DFT results

[RPBE//rev-vdW-DF2] *CH3C(CH)NCCH2 → *CH3CCH + *CH2CN on the Si-terminated (111) facet of CoSi2 (remark: not checked against measurements): reaction energy (each species adsorbed separately) = 0.09 eV
[LDA on r2SCAN+rVV10 geometries] substitutional N on the O site at the 90° head-to-tail (011) domain wall of orthorhombic Pca2_1 HfO2, a twin that exchanges b and c, by the operation (a,c,b), charge -1, defect at (0.25, 0.75, 0.25) of the non-polar parent's cell, O site 3-fold in one domain and 4-fold in the other, one defect per 74 Å² of wall, wall moving with oxygen staying in its cation tetrahedron (remark: not checked against measurements; the periodic cell distorts the wall's potential step; the wall slides freely from some places; uncorrected for its images' field, which can attract the wall): highest overall climb for the wall to pass the defect (easier direction) = 0.164 eV, highest overall climb for the wall to pass the defect (harder direction) = 0.599 eV
[r2SCAN+rVV10] BPSG dielectric containing three boron and two phosphorus atoms per 14 silicon atoms (represented by Si28B6P4O75), reaction B-O + NH3 → B-NH2 + H-O of one molecule with one B-O bond, at one 1.37 Å bond picked for a low transition state, with the attacked B bonded to 3 O, and the leaving O to 1 B and 1 Si at an angle of 144° to the bond, in the product (remark: the glass is a bond-switching model): distance from the attacked B to the leaving O = 2.97 Å, distance from the attacked B to the molecule's N = 1.43 Å, distance from the molecule's N to the transferred H = 1.63 Å, distance from the leaving O to the transferred H = 1.00 Å
[r²SCAN] a-InGaZnO (In:Ga:Zn = 1:3:6), In atom (bonded to 5 O; 3.59 Å from the defect) at an O vacancy (charge +2; the missing O was bonded to 2 In, 1 Ga and 1 Zn; nearest metals In at 2.0 Å, Zn at 2.2 Å, Ga at 2.3 Å, In at 2.7 Å and Zn at 3.3 Å) (remark: not checked against measurements; a learned potential made the glass; includes a lasting rearrangement of the glass; without the cell's charged background, about 0.2 eV higher per unit of positive charge; with the core hole its sign may differ): initial-state In 1s binding-energy shift (relative to its element's mean in the defect-free film) = -0.23 eV, initial-state In 1s binding-energy shift (relative to the same atom without the defect) = -0.17 eV
[HSE06 on r2SCAN geometries] CSi [P63mc], Si-site Sn at the Si-core 90° partial (Shockley type, basal plane), 4H polytype, Burgers vector 1/3⟨1-100⟩, line along ⟨11-20⟩, glide plane (0001), core structure: glide set, with the double-period reconstruction, one defect per 12.3 Å of line (remark: the same calculation in r2SCAN missed its lab check in Si): binding energy to the dislocation (positive if they attract, charge 0) = 0.92 eV
[harmonic transition-state theory on RPBE//rev-vdW-DF2] the reaction MoO(OH)Br2* + H* → MoOBr2* + H2O* on Mo/N-terminated β-Mo2N(001) (remark: the saddle is only one stage's, and another may be higher; DFT didn't follow the whole path): log10 of the forward rate constant in s⁻¹ (200 °C, per site at unit coverages) = -7.3, log10 of the forward rate constant in s⁻¹ (300 °C, per site at unit coverages) = -3.7, log10 of the forward rate constant in s⁻¹ (400 °C, per site at unit coverages) = -1.1, log10 of the backward rate constant in s⁻¹ (300 °C, per site at unit coverages) = 7.4
[r²SCAN] Al3Ti [I4/mmm], migration of the aluminum vacancy, self-diffusion: relaxation volume (in the lowest state) = -1.8 Å³, relaxation volume (at the transition state) = -1.1 Å³
[ωB97M-V//ωB97X-D3(BJ)] gas-phase dissociative ionization e⁻ + RhCp(CO)(PF3) → Rh(CO)(PF3) + Cp⁺ + 2 e⁻ (remark: not checked against measurements): thermochemical threshold energy at 0 K = 12.10 eV
[DFT-LDA] rutile TiO2 supercell (12 formula units) containing 1 oxygen vacancy and 2 Ga substituting for Ti, lowest arrangement found, stress-free, space group Pmm2, the ideal rutile cell's axes a ≤ b, single domain at 0 K and fixed strain (remark: the same calculation in r2SCAN+rVV10 missed its lab check; functionals disagree over twofold along one direction; the cell is polar, so this may be a frozen ferroelectric's response; undoped rutile TiO2 comes out much too soft): mean static permittivity = 187, static permittivity along a = 97.9, static permittivity along b = 97.9, static permittivity along c = 366
[LAK ΔSCF on r2SCAN geometries] a-InGaZnO4 obtained at a quenching rate of 3 K ps⁻¹, Zn atom (neighbours O at 1.99, 1.99 and 2.02 Å; H at 1.73 Å; nearest metal Ga at 3.08 Å; 1.73 Å from the defect) at interstitial H (charge -1; as H on metal; nearest metals Zn at 1.7 Å, Ga at 1.8 Å, Ga at 3.0 Å, Zn at 3.3 Å and Ga at 3.3 Å) (remark: not checked against measurements; a learned potential made the glass; usually not the lowest form at this charge; includes a lasting rearrangement of the glass; without the cell's charged background, about 0.2 eV higher per unit of positive charge): core-level Zn 2p binding-energy shift (relative to its element's mean in the defect-free film) = -0.26 eV
[GGA-PBEsol] alpha-MoSi2 [I4/mmm], Ti on Mo's site (remark: not checked against measurements): change in formation energy at a hydrostatic volume change of -1.5% = 21 meV, change in formation energy at a hydrostatic volume change of +1.5% = -25 meV, change in formation energy at -2% biaxial strain in the (001) plane = -72 meV, change in formation energy at +2% biaxial strain in the (001) plane = 28 meV, change in formation energy at -1% strain under uniaxial stress along [100] = -25 meV, change in formation energy at +1% strain under uniaxial stress along [100] = -5 meV
[rev-vdW-DF2 on r2SCAN+rVV10 geometries] amorphous Al2SiO5 network, reaction Si-O + HF → Si-F + H-O of one molecule with one Si-O bond, mean over 2 typical bonds (remark: barely checked against measurements; a learned potential made the glass; probably about 0.2 eV too low, to judge by coupled cluster on molecules; the search is unsure in glasses with a metal; the molecule may have easier ways to react; includes the molecule's move from another atom, where it may react more easily): activation barrier (from the molecule's lowest state beside the bond) = 1.33 eV
[RPBE//rev-vdW-DF2] bond scission of adsorbed CHCHCHCHC that gives CCHCHCHC* and H* on rhodium (111): activation barrier from the adsorbed reactant = 0.37 eV
[r2SCAN+rVV10] polar orthorhombic (Pca21) ZrO2 with Ce on 6.25% of the cation sites, stress-free, one quasi-random Zr30Ce2O64 cell, lowest unconstrained path found for polarization reversal in 32 formula units (remark: not checked against measurements): switching barrier = 31.3 meV per formula unit
[GGA-PBEsol] CuGeTi [Pnma], r2SCAN structure, axes b < a < c: ballistic conductance per area (across the (001) plane) = 0.322 ×10¹⁵ S/m², ballistic conductance per area (across the (100) plane) = 0.490 ×10¹⁵ S/m², ballistic conductance per area (across the (010) plane) = 0.317 ×10¹⁵ S/m², ballistic conductance per area (across the (110) plane) = 0.363 ×10¹⁵ S/m², ballistic conductance per area (across the (101) plane) = 0.448 ×10¹⁵ S/m², ballistic conductance per area (across the (011) plane) = 0.320 ×10¹⁵ S/m²
[r2SCAN+rVV10] amorphous TiO2 network, reaction Ti-O + HF → Ti-F + H-O of one molecule with one Ti-O bond, at one 1.79 Å bond picked for a low product, with the attacked Ti bonded to 5 O, and the leaving O to 2 Ti at an angle of 138° to the bond, at the transition state (remark: a learned potential made the glass; other bonds change too; the attacked bond doesn't fully break): Bader charge of the attacked Ti = 2.32 e, Bader charge of the leaving O = -1.18 e, Bader charge of the molecule's F = -0.74 e, Bader charge of the transferred H = 0.66 e